| crystal | symmetry | system | theory | remark | result |
|---|---|---|---|---|---|
| monoclinic Bi1 O3 Sc1(001) slab | P21/c | 11.3 Å film | HSE | - | theoretical band gap 4.14 eV |
| Y5TiN6 | C2/m | (010) surface, 15.1 Å film | DFT-LDA | - | work function 2.64 eV |
| Ag1 Hf1 Zr2 | - | thin (110)-oriented layer, about 9 Å thick, with Nb for the outermost Zr | HSE | - | work function 3.74 eV |
| orthorhombic Bi1 Sb1 Sc2 | Pbcm | Se_Bi defect, 1 in 8 | MACE-MPA-0 (machine-learned potential) | - | substitution energy -1.72 eV |
| monoclinic Sb5 Sc1 Se6 Te3 | Cm | 2D sheet, 2 layers | TM | - | theoretical smallest direct gap 0.375 eV |
| tetragonal Pd4 V1 W1 | P4/mmm | - | PET-OMAD-S (machine-learned potential) | - | shear modulus (Hill average) 87.08 GPa; Young's modulus (Hill average) 229.5 GPa; elastic constant C11 361.1 GPa; elastic constant C12 106.2 GPa; elastic constant C13 162.4 GPa; elastic constant C33 302.3 GPa |
| hexagonal tantalum diboride | - | W_Ta defect, 1 in 8 | optB86b-vdW | - | density of states within about 0.4 eV of the Fermi level 0.323 states/eV per atom |
| Y2NiZn7 | P-4m2 | neutral Zn vacancy (site 4 of 5), 30-atom cell, from the pure elements | HSE | doubtful: it includes the strain energy of another functional's geometry | defect formation energy 0.41 eV |
| hexagonal Al3 Pd1 Zr2(10-10) slab | P63/mmc | 9.2 Å film | HSEsol+SOC | doubtful: it includes the strain energy of another functional's geometry | surface energy 1.89 J/m² |
| cubic Al1 La3 O1 | Pm-3m | Al_La^{0} defect, 40-atom cell | HSE | - | density of states within about 0.4 eV of the Fermi level 0.503 states/eV per atom |
| tetragonal Al3 N1 P2 | P-4m2 | P_Al^{0} defect (site 2 of 3), 48-atom cell, from the pure elements | GGA-PBEsol | - | defect formation energy 2.21 eV |
| AlGa3NPAs2 | Cm | - | r²SCAN | - | energy of formation -0.47 eV per atom |
| wurtzite cadmium(II) oxide(10-10) slab | - | 12.6 Å film | MS-PBEl | - | ionization potential 5.26 eV |
| MgSc3Fe8 | R3m | - | r²SCAN | - | density of states within about 0.4 eV of the Fermi level 0.756 states/eV per atom; spin polarisation near the Fermi level -52.17 %; largest spin moment on one atom 2.599 μB |
| monoclinic Br2 Cd1 I2 Pb1 | C2/m | 2D sheet, 3 layers | r2SCAN+D3(BJ) | doubtful | hole mass (harmonic mean over directions) 0.728 m_e |
| chalcopyrite CuAlSe2 | I-42d | - | SCAN | - | mean electron mass 0.15 electron masses |
| α-rubidium azide | - | Ra_Rb defect, 1 in 8 | BEEF-vdW | - | theoretical widest gap near the Fermi level 3.877 eV; theoretical gap between filled and empty levels 0.000 eV |
| trigonal Ca1 Cu2 Ge2 Y1 | P-3m1 | V_Cu^{0} defect, 24-atom cell, from the pure elements | vdW-DF-C09 | doubtful: it includes the strain energy of another functional's geometry | defect formation energy 0.95 eV |
| monoclinic In1 Te5 Y6 | C2/m | V_Y^{0} defect (site 1 of 2), 36-atom cell | GGA-PBEsol | - | density of states within about 0.4 eV of the Fermi level 0.391 states/eV per atom |
| NbNiGe | I4/mmm | - | HSEsol | - | theoretical band gap 0.00 eV |
| tetragonal Ce1 Ni1 Sb2(101) slab | P4/nmm | 11.8 Å film | mTASK | - | work function 4.14 eV |
| cubic C6 Cr23 | Fm-3m | Li_Cr defect (12-fold site), 1 in 23 | r²SCAN | - | density of states within about 0.4 eV of the Fermi level 0.701 states/eV per atom |
| monoclinic C5 Ta2 W3 | Cm | Mo_W defect (site 2 of 2), 1 in 9 | HSE | - | density of states within about 0.4 eV of the Fermi level 0.400 states/eV per atom |
| Na3VF6 | P21/c | Zr substituting for V, 1 in 4 | r²SCAN | - | net spin moment of the cell 7 μB; largest spin moment on one atom 1.930 μB |
| monoclinic Ca2 Cu2 Sn1(010) slab | C2/c | 8.4 Å film | GGA-PBEsol | - | work function 3.23 eV |
| tetragonal Co3 Fe2 Mn1(101) slab | P4/mmm | 10.7 Å film | GGA-PBEsol | - | density of states within about 0.2 eV of the Fermi level 0.653 states/eV per atom; largest spin moment on one atom 3.470 μB |
| hexagonal La1 Si3 Ta1(11-20) slab | P63/mmc | 9.3 Å film | r²SCAN | - | density of states within about 0.2 eV of the Fermi level 0.670 states/eV per atom |
| tetragonal Ag1 Pd2 Sc2(100) slab | P4/mbm | 11.0 Å film | HSE | doubtful | density of states within about 0.2 eV of the Fermi level 0.520 states/eV per atom |
| orthorhombic potassium tritelluride (K2Te3) | Pnma | S_Te defect (6-fold site), 1 in 24 | HSE | - | substitution energy 0.31 eV |
| tetragonal P2 Sb1 Sr4 | I-42d | Ge_Sb defect, 1 in 4 | MS1 | doubtful: it includes the strain energy of another functional's geometry | substitution energy 1.51 eV |
| rhombohedral Au1 Bi2 Sb1(10-10) slab | R-3m | 7.4 Å film | HSE | doubtful: it includes the strain energy of another functional's geometry | surface energy 0.30 J/m² |
| monoclinic Pb4 Pd7 Sn4 | Pm | - | N12 | - | density of states within about 0.4 eV of the Fermi level 0.441 states/eV per atom |